Simulation summary

optPBE-vdW predicts that the (001) surface of SrZnGa2 (space group Cmcm) (10.1 Å film) has a work function of 4.1 eV. v2-sregTM predicts that a (1 0 0) slab of orthorhombic SrAgAl2Si (space group Imm2, orthorhombic) (6.3 Å film) has a work function of 3.8 eV. rev-vdW-DF2 gives a (1 0 0) slab of orthorhombic Ca3RhCu (space group Pmmn, orthorhombic) (12.6 Å film) a work function of 3.1 eV. DFT (r2SCAN) predicts that a (11-20) slab of rhombohedral CaPdCuGa (space group R3m, rhombohedral) (17.1 Å film) has a work function of 3.9 eV. DFT (r2SCAN) predicts that a (1 1 0) slab of tetragonal Hf2CrIn (space group P4/mmm, tetragonal) (6.9 Å film) (remark: doubtful) has a work function of 4.4 eV. hybrid DFT (HSE06) predicts that the (11-20) surface of BaSrPdAl (space group R3m) (8.8 Å film) has a work function of 2.7 eV. DFT-PBEsol predicts that a (11-20) film of PtFeO2 (about 8 Å thick (on the ordered crystal's own axes), with Cr for the outermost Fe) has a work function of 4.3 eV. PBEsol+D3(BJ) gives a cadmium substitutional on indium in a sheet of In2Si2P3Br3 (16.7% Cd) (remark: doubtful) a work function of 5.8 eV. DFT-PBEsol predicts that a (1 0 0) slab of tetragonal IrRh3 (space group I4/mmm, tetragonal) (7.6 Å film) has a work function of 5.4 eV. DFT (LDA) gives a (0 0 1) slab of monoclinic Pt4Ag (space group C2/m, monoclinic) (12.0 Å film) a work function of 6.1 eV. WC gives a phosphorus substitutional on sulfur (next to 3 W) in a sheet of TaW2SnS8 (1 in 32) a work function of 5.8 eV. optB86b-vdW predicts that a (0 0 1) slab of orthorhombic Ti2TaSi6 (space group C222, orthorhombic) (6.5 Å film) has a work function of 4.1 eV. DFT (r2SCAN) predicts that a (10-10) slab of rhombohedral Sn3BiTe4 (space group R-3m, rhombohedral) (5.3 Å film) has a work function of 3.9 eV. hybrid DFT (HSE06) gives a (1 1 0) slab of tetragonal Ni2GaSi (space group P4/mmm, tetragonal) (7.9 Å film) a work function of 4.9 eV. AM05 gives a (0 0 1) slab of monoclinic TiVO4 (space group C2/m, monoclinic) (12.3 Å film) a work function of 5.0 eV. DFT-PBEsol predicts that a (1 0 0) slab of monoclinic Ti2Mo6Al (space group C2/m, monoclinic) (12.1 Å film) has a work function of 3.7 eV.